Simulation summary

r²SCAN gives Al2PBi in I-42d (-3% uniaxial strain along [001]) a strain energy per atom of 4.524 meV/atom and a uniaxial tensile stress (negative in compression) of -1.818 GPa.
LDA gives rhombohedral graphite (C) in R$\bar{3}$m, no. 166 (+2% [11$\bar{2}$0] uniaxial strain, lateral dimensions fixed) a strain energy per atom of 10.87 meV/atom and a uniaxial tensile stress (negative in compression) of 20.89 GPa.